{"formula": "MnAlF5", "sg": "C2/c", "xc": "r2SCAN+U", "K/G": 1.93, "longitudinal sound velocity [km s⁻¹]": 6.28, "transverse wave speed c_T [km s⁻¹]": 3.48, "Debye velocity [km s⁻¹]": 3.87, "Debye temperature θ_D [K]": 504, "κ_L,min [W/m·K]": 1.4}
{"formula": "CaBiGa2O6", "sg": "R3", "xc": "r²SCAN", "K/G": 2.14, "longitudinal sound velocity [km s⁻¹]": 5.85, "transverse wave speed c_T [km s⁻¹]": 3.14, "Debye velocity [km s⁻¹]": 3.51, "Debye temperature θ_D [K]": 462, "κ_L,min [W/m·K]": 1.3}
{"formula": "PtAuSb4", "sg": "P21/c", "xc": "r²SCAN", "remark": "metallic, and in good metals electrons carry most of the heat", "K/G": 2.13, "longitudinal sound velocity [km s⁻¹]": 3.93, "transverse wave speed c_T [km s⁻¹]": 2.11, "Debye velocity [km s⁻¹]": 2.36, "Debye temperature θ_D [K]": 243, "κ_L,min [W/m·K]": 0.54}
{"formula": "La3CrAl3Ge2", "sg": "P-62m", "xc": "r²SCAN", "remark": "metallic, and in good metals electrons carry most of the heat", "K/G": 1.41, "longitudinal sound velocity [km s⁻¹]": 4.96, "transverse wave speed c_T [km s⁻¹]": 3.00, "Debye velocity [km s⁻¹]": 3.31, "Debye temperature θ_D [K]": 348, "κ_L,min [W/m·K]": 0.76}
{"formula": "Pd7AuTe2", "sg": "I4/mmm", "xc": "r²SCAN", "remark": "metallic, and in good metals electrons carry most of the heat", "K/G": 5.42, "longitudinal sound velocity [km s⁻¹]": 3.92, "transverse wave speed c_T [km s⁻¹]": 1.51, "Debye velocity [km s⁻¹]": 1.71, "Debye temperature θ_D [K]": 194, "κ_L,min [W/m·K]": 0.56}
{"formula": "Sr3Sn2", "sg": "P43212", "xc": "r²SCAN", "K/G": 1.75, "longitudinal sound velocity [km s⁻¹]": 3.46, "transverse wave speed c_T [km s⁻¹]": 1.97, "Debye velocity [km s⁻¹]": 2.19, "Debye temperature θ_D [K]": 199, "κ_L,min [W/m·K]": 0.38}
{"formula": "GeSbS", "sg": "Pnna", "xc": "r2SCAN+rVV10", "K/G": 1.94, "longitudinal sound velocity [km s⁻¹]": 2.88, "transverse wave speed c_T [km s⁻¹]": 1.59, "Debye velocity [km s⁻¹]": 1.77, "Debye temperature θ_D [K]": 172, "κ_L,min [W/m·K]": 0.36}
{"formula": "LiMn(SO4)(OH)", "sg": "P21/c", "xc": "r2SCAN+U", "K/G": 1.78, "longitudinal sound velocity [km s⁻¹]": 5.38, "transverse wave speed c_T [km s⁻¹]": 3.05, "Debye velocity [km s⁻¹]": 3.40, "Debye temperature θ_D [K]": 460, "κ_L,min [W/m·K]": 1.3}
{"formula": "Sr(OH)Br", "sg": "C2/m", "xc": "r²SCAN", "K/G": 2.62, "longitudinal sound velocity [km s⁻¹]": 3.41, "transverse wave speed c_T [km s⁻¹]": 1.71, "Debye velocity [km s⁻¹]": 1.92, "Debye temperature θ_D [K]": 208, "κ_L,min [W/m·K]": 0.50}
{"formula": "BaErAgS3", "sg": "C2/m", "xc": "r²SCAN", "K/G": 2.03, "longitudinal sound velocity [km s⁻¹]": 4.24, "transverse wave speed c_T [km s⁻¹]": 2.31, "Debye velocity [km s⁻¹]": 2.58, "Debye temperature θ_D [K]": 265, "κ_L,min [W/m·K]": 0.59}
{"formula": "SrYSe2F", "sg": "P4/nmm", "xc": "r²SCAN", "K/G": 2.71, "longitudinal sound velocity [km s⁻¹]": 4.24, "transverse wave speed c_T [km s⁻¹]": 2.11, "Debye velocity [km s⁻¹]": 2.37, "Debye temperature θ_D [K]": 243, "κ_L,min [W/m·K]": 0.56}
{"formula": "Sc5NS4", "sg": "I4/m", "xc": "r²SCAN", "remark": "metallic, and in good metals electrons carry most of the heat", "K/G": 1.57, "longitudinal sound velocity [km s⁻¹]": 7.30, "transverse wave speed c_T [km s⁻¹]": 4.28, "Debye velocity [km s⁻¹]": 4.75, "Debye temperature θ_D [K]": 555, "κ_L,min [W/m·K]": 1.4}
{"formula": "Bi2NiRuO8", "sg": "Cmmm", "xc": "r2SCAN+U", "K/G": 2.02, "longitudinal sound velocity [km s⁻¹]": 5.76, "transverse wave speed c_T [km s⁻¹]": 3.14, "Debye velocity [km s⁻¹]": 3.51, "Debye temperature θ_D [K]": 453, "κ_L,min [W/m·K]": 1.3}
{"formula": "CaLaIr4", "sg": "F-43m", "xc": "r²SCAN", "remark": "metallic, and in good metals electrons carry most of the heat", "K/G": 3.27, "longitudinal sound velocity [km s⁻¹]": 4.27, "transverse wave speed c_T [km s⁻¹]": 1.99, "Debye velocity [km s⁻¹]": 2.24, "Debye temperature θ_D [K]": 252, "κ_L,min [W/m·K]": 0.66}
{"formula": "YSe3", "sg": "Cmcm", "xc": "r2SCAN+rVV10", "remark": "metallic, and in good metals electrons carry most of the heat", "K/G": 1.77, "longitudinal sound velocity [km s⁻¹]": 4.10, "transverse wave speed c_T [km s⁻¹]": 2.32, "Debye velocity [km s⁻¹]": 2.58, "Debye temperature θ_D [K]": 270, "κ_L,min [W/m·K]": 0.60}
{"formula": "H5As3O10", "sg": "P-1", "xc": "r2SCAN+rVV10", "K/G": 1.46, "longitudinal sound velocity [km s⁻¹]": 4.09, "transverse wave speed c_T [km s⁻¹]": 2.45, "Debye velocity [km s⁻¹]": 2.71, "Debye temperature θ_D [K]": 375, "κ_L,min [W/m·K]": 1.1}
{"formula": "ZnAs", "sg": "P-1", "xc": "r²SCAN", "remark": "metallic, and in good metals electrons carry most of the heat", "K/G": 1.92, "longitudinal sound velocity [km s⁻¹]": 4.20, "transverse wave speed c_T [km s⁻¹]": 2.33, "Debye velocity [km s⁻¹]": 2.59, "Debye temperature θ_D [K]": 281, "κ_L,min [W/m·K]": 0.65}
{"formula": "La6ZnIn", "sg": "I4/mmm", "xc": "r²SCAN", "remark": "metallic, and in good metals electrons carry most of the heat", "K/G": 1.80, "longitudinal sound velocity [km s⁻¹]": 3.08, "transverse wave speed c_T [km s⁻¹]": 1.74, "Debye velocity [km s⁻¹]": 1.94, "Debye temperature θ_D [K]": 178, "κ_L,min [W/m·K]": 0.35}
{"formula": "Ba5V3O12Cl apatite", "xc": "r²SCAN", "K/G": 2.08, "longitudinal sound velocity [km s⁻¹]": 4.62, "transverse wave speed c_T [km s⁻¹]": 2.50, "Debye velocity [km s⁻¹]": 2.79, "Debye temperature θ_D [K]": 318, "κ_L,min [W/m·K]": 0.78}
{"formula": "KV4O10", "sg": "Cmcm", "xc": "r2SCAN+U", "remark": "metallic, and in good metals electrons carry most of the heat", "K/G": 2.17, "longitudinal sound velocity [km s⁻¹]": 5.80, "transverse wave speed c_T [km s⁻¹]": 3.10, "Debye velocity [km s⁻¹]": 3.46, "Debye temperature θ_D [K]": 435, "κ_L,min [W/m·K]": 1.2}
{"formula": "AgAuGa", "sg": "P-6m2", "xc": "r²SCAN", "remark": "metallic, and in good metals electrons carry most of the heat", "K/G": 5.55, "longitudinal sound velocity [km s⁻¹]": 3.27, "transverse wave speed c_T [km s⁻¹]": 1.25, "Debye velocity [km s⁻¹]": 1.42, "Debye temperature θ_D [K]": 163, "κ_L,min [W/m·K]": 0.48}
{"formula": "MnB2O4", "sg": "C2/c", "xc": "r2SCAN+U", "K/G": 2.59, "longitudinal sound velocity [km s⁻¹]": 7.70, "transverse wave speed c_T [km s⁻¹]": 3.89, "Debye velocity [km s⁻¹]": 4.36, "Debye temperature θ_D [K]": 637, "κ_L,min [W/m·K]": 2.1}
{"formula": "Ta3Nb13", "sg": "Amm2", "xc": "r²SCAN", "remark": "metallic, and in good metals electrons carry most of the heat", "K/G": 5.51, "longitudinal sound velocity [km s⁻¹]": 4.71, "transverse wave speed c_T [km s⁻¹]": 1.80, "Debye velocity [km s⁻¹]": 2.04, "Debye temperature θ_D [K]": 232, "κ_L,min [W/m·K]": 0.67}
{"formula": "Cr(C3H6O)2(SCN)2", "sg": "P-1", "xc": "r2SCAN+rVV10", "K/G": 2.35, "longitudinal sound velocity [km s⁻¹]": 3.60, "transverse wave speed c_T [km s⁻¹]": 1.87, "Debye velocity [km s⁻¹]": 2.10, "Debye temperature θ_D [K]": 279, "κ_L,min [W/m·K]": 0.82}
{"formula": "Ti5CoRh4", "sg": "P4/mmm", "xc": "r²SCAN", "remark": "metallic, and in good metals electrons carry most of the heat", "K/G": 2.88, "longitudinal sound velocity [km s⁻¹]": 5.76, "transverse wave speed c_T [km s⁻¹]": 2.81, "Debye velocity [km s⁻¹]": 3.15, "Debye temperature θ_D [K]": 385, "κ_L,min [W/m·K]": 1.1}
{"formula": "BaAg2InTe4", "sg": "I-42m", "xc": "r2SCAN+rVV10", "remark": "metallic, and in good metals electrons carry most of the heat", "K/G": 2.55, "longitudinal sound velocity [km s⁻¹]": 3.05, "transverse wave speed c_T [km s⁻¹]": 1.55, "Debye velocity [km s⁻¹]": 1.73, "Debye temperature θ_D [K]": 162, "κ_L,min [W/m·K]": 0.34}
{"formula": "NdP5O14", "sg": "P21/c", "xc": "r²SCAN", "K/G": 1.52, "longitudinal sound velocity [km s⁻¹]": 5.66, "transverse wave speed c_T [km s⁻¹]": 3.35, "Debye velocity [km s⁻¹]": 3.71, "Debye temperature θ_D [K]": 470, "κ_L,min [W/m·K]": 1.2}
{"formula": "Ca3Ni4Al4", "sg": "I-43m", "xc": "r²SCAN", "remark": "metallic, and in good metals electrons carry most of the heat", "K/G": 2.02, "longitudinal sound velocity [km s⁻¹]": 5.93, "transverse wave speed c_T [km s⁻¹]": 3.24, "Debye velocity [km s⁻¹]": 3.61, "Debye temperature θ_D [K]": 409, "κ_L,min [W/m·K]": 1.0}
{"formula": "Mg4Ag5In", "sg": "P4/mmm", "xc": "r²SCAN", "remark": "metallic, and in good metals electrons carry most of the heat", "K/G": 2.61, "longitudinal sound velocity [km s⁻¹]": 3.99, "transverse wave speed c_T [km s⁻¹]": 2.01, "Debye velocity [km s⁻¹]": 2.25, "Debye temperature θ_D [K]": 254, "κ_L,min [W/m·K]": 0.64}
{"formula": "Tb6Ni2Sn", "sg": "Immm", "xc": "r²SCAN", "remark": "metallic, and in good metals electrons carry most of the heat", "K/G": 2.55, "longitudinal sound velocity [km s⁻¹]": 3.22, "transverse wave speed c_T [km s⁻¹]": 1.64, "Debye velocity [km s⁻¹]": 1.83, "Debye temperature θ_D [K]": 185, "κ_L,min [W/m·K]": 0.42}
{"formula": "SrCa3Pt2", "sg": "Pmc21", "xc": "r²SCAN", "remark": "metallic, and in good metals electrons carry most of the heat", "K/G": 2.61, "longitudinal sound velocity [km s⁻¹]": 3.43, "transverse wave speed c_T [km s⁻¹]": 1.73, "Debye velocity [km s⁻¹]": 1.94, "Debye temperature θ_D [K]": 192, "κ_L,min [W/m·K]": 0.42}
{"formula": "spinel Lu2CdSe4", "xc": "r2SCAN+rVV10", "K/G": 3.11, "longitudinal sound velocity [km s⁻¹]": 3.65, "transverse wave speed c_T [km s⁻¹]": 1.73, "Debye velocity [km s⁻¹]": 1.94, "Debye temperature θ_D [K]": 193, "κ_L,min [W/m·K]": 0.44}